* W (Im$\bar{3}$m), interstitial C paired with interstitial O, 108-site cell, d(C–O) = 3.63 Å, 1 host neighbor in common, CN(C–W) = 6, CN(O–W) = 4: r2SCAN change in total relaxation volume on association of the two defects -0.2 Å³, maximum host-atom displacement 0.37 angstrom, q$_{Bader}$(C) -1.66 e, shortest carbon-tungsten distance 1.95 angstrom, q$_{Bader}$(O) -1.27 e, shortest oxygen-tungsten distance 1.96 angstrom
* Ru (P6$_{3}$/mmc), Si_Ru–Si_Ru defect pair, 3.82 Å pair in a 96-site cell, parent sites 3.79 Å apart, 4 host atoms common to both first shells: r2SCAN change in total relaxation volume on association of the two defects 0.0 Å³, maximum host-atom displacement 0.03 angstrom, q$_{Bader}$(Si) 0.34 e, shortest silicon-ruthenium distance 2.63 angstrom, displacement of Si from the ideal lattice site 0.02 angstrom